## amorphous InGaZnO4 generated with a cooling rate of 270 K/ps, O atom (bonded to 2 In and 2 Zn at 1.93 to 2.13 Å), defect-free, quenched sample 7
r2SCAN meta-GGA results
remark: such values missed their lab check; a learned potential made the glass
¹⁷O QCC (C_Q): 3.22 MHz
ηQ: 0.68

## amorphous In-Ga-Zn-O (In:Ga:Zn = 5:1:3), O atom (bonded to 1 In and 3 Zn; 3.77 Å from the defect) at an O vacancy holding one H (charge -1; as H on metal; the missing O was bonded to 2 In, 1 Ga and 1 Zn; nearest metals Ga at 2.0 Å, In at 2.2 Å, In at 2.2 Å, Zn at 2.3 Å and In at 3.4 Å)
LAK on r²SCAN geometries results
remark: such values missed their lab check; a learned potential made the glass; it may ionize in a larger cell; metals trap two of the electrons, and in HSE06 such forms are almost never as stable as charge +1
¹⁷O QCC (C_Q): 2.91 MHz

## amorphous In-Ga-Zn-O (In:Ga:Zn = 2:1:1), O atom (bonded to 1 In, 1 Ga and 2 Zn; 3.00 Å from the defect) at an O vacancy (charge 0; the missing O was bonded to 1 In, 1 Ga and 1 Zn; nearest metals Zn at 1.5 Å, Ga at 1.7 Å, In at 2.1 Å, Ga at 2.9 Å and Zn at 3.5 Å)
r2SCAN meta-GGA results
remark: such values missed their lab check; a learned potential made the glass
¹⁷O QCC (C_Q): 2.46 MHz
ηQ: 0.24

## amorphous In-Zn oxide (In:Zn = 1:3), O atom (bonded to 1 In and 3 Zn at 1.95 to 2.09 Å), defect-free, quenched sample 3
LAK on r²SCAN geometries results
remark: such values missed their lab check; a learned potential made the glass
¹⁷O QCC (C_Q): 1.73 MHz